Computed values

Formula  System  Functional  Remark  Result
clean (0001) facet of Ru  reaction HfCp(NMe2)3 → C11H22HfN3* + H* (by C-H scission; HfCp(NMe2)3 = (cyclopentadienyl)tris(dimethylamido)hafnium) at a full inhibitor layer of isopropanol (bound by iPrOH → C3H7O* + ½ H2; 3.8 per nm²), less one molecule per cell,, 1.57 nm² surface unit cell  r²SCAN+rVV10  not checked against measurements; the inhibitors move aside, over an unknown barrier  reaction energy to the adsorbed products, relative to the separated reactants -1.65 eV
amorphous InGaZnO4  O atom (bonded to 2 In and 2 Zn at 1.99 to 2.22 Å), defect-free, quenched sample 4  DFT (r2SCAN)  such values missed their lab check; a learned potential made the glass  ¹⁷O quadrupolar coupling constant C_Q 1.88 MHz; asymmetry η$_Q$ of the quadrupole coupling tensor 0.76
H-passivated Si(110) surface with one H bonded to each top-layer Si  band of the antisymmetric Si-C stretch of CH3 bonded to Si (mixed with the rock of CH3 bonded to Si; one mode per cell) at the reacting site after the step Si-H* + SiMe3(NMe2) → Si-SiMe3* + HNMe2, 1.3 nm² supercell  r²SCAN+rVV10  not checked against measurements; this method's intensities are noisy on Si and Ge, and weak ones by twofold or more; the product may have lower forms  absolute IR intensity A per cell (E-field perpendicular to the surface) 0.0 km/mol
layered hexagonal Al$_{0.67}$Sc$_{0.33}$N alloyed with B (8.33% of the cation sublattice), flat layers imposed  ε$_{xx}$ = ε$_{yy}$ = -2% referred to the wurtzite phase's (0001) plane, one SQS realization, Al$_{28}$Sc$_{16}$B$_4$N$_{48}$  r²SCAN+rVV10  not checked against measurements  lattice parameter a 3.180 angstrom; c-axis lattice parameter 4.752 angstrom